First-principles data

| Formula | Symmetry | System | Method | Remark | Top optical phonon [cm⁻¹] |
|---|---|---|---|---|---|
| Pt5W | P-62m | under 3 GPa pressure | EAM (force field) | without LO-TO splitting | 154 |
| Li6PO5I | F-43m | - | r2SCAN+D3(BJ)-ATM | without LO-TO splitting | 1026 |
| GaNbRu3Ti | Amm2 | -3% axial strain in the [001] direction | PET-OMat-S (machine-learned potential) | without LO-TO splitting | 277 |
| Ga2In3N5 | Imm2 | - | PET-MAD-S 1.6 (machine-learned potential) | without LO-TO splitting | 661 |
| Cd2ZnS3 | P3m1 | - | DFT (r2SCAN) | without LO-TO splitting | 327 |
| BaSrLaRuO6 | R3 | +1.5% uniaxial strain along [11-20] | hybrid DFT (HSE06) | not the ground state; without LO-TO splitting | 745 |
| Ag2CdSeSiTe3 | Cm | ε_biax = -3.6% in the (100) plane | hybrid DFT (HSE06) | without LO-TO splitting | 405 |
| L12 CrPt3 | Pm-3m | - | SevenNet-l3i5 (machine-learned potential) | without LO-TO splitting | 196 |